r2SCAN on HSE06 geometries run on monoclinic ZrO2 (P21/c), Ge_Zr-v_O complex, charge -1, spin 1/2, on the O site with 3 Zr at a mean 2.09 Å, about C1 symmetry, nucleus: O with 1 Ge at 1.88 Å and 2 Zr at 2.05 to 2.16 Å, 1.88 Å from the atom with the most spin finished: oxygen-17 quadrupole coupling constant (QCC) = -3.25 MHz, net unpaired spin inside the atomic Voronoi polyhedron = 0.036 electrons
r2SCAN on HSE06 geometries run on wurtzite ZnO (P63mc), S_O-v_Zn complex, charge +1, spin 1/2, about C1 symmetry, nucleus: O with 4 Zn at 1.93 to 2.01 Å, 3.7 Å from the atom with the most spin finished: oxygen-17 quadrupole coupling constant (QCC) = -0.89 MHz, net unpaired spin inside the atomic Voronoi polyhedron = 0.024 electrons
r2SCAN on HSE06 geometries run on β-Ga2O3 (C2/m), Li_Ga-S_O complex, charge -1, spin 1/2, on the Ga site with 4 O at a mean 1.84 Å and the O site with 3 Ga at a mean 1.91 Å, about Cs symmetry, nucleus: O with 3 Ga at 1.83 to 1.95 Å, 2.96 Å from the atom with the most spin, mean of 2 alike (remark: this charge is never the stable one) finished: oxygen-17 quadrupole coupling constant (QCC) = 5.46 MHz, net unpaired spin inside the atomic Voronoi polyhedron = 0.027 electrons
r2SCAN on HSE06 geometries run on alpha-Al2O3 (R-3c), Cl_O-O_i complex, charge 0, spin 1/2, about C1 symmetry, nucleus: O with 4 Al at 1.82 to 2.02 Å, 3.95 Å from the atom with the most spin (remark: this charge is never the stable one) finished: oxygen-17 quadrupole coupling constant (QCC) = 2.13 MHz, net unpaired spin inside the atomic Voronoi polyhedron = 0.039 electrons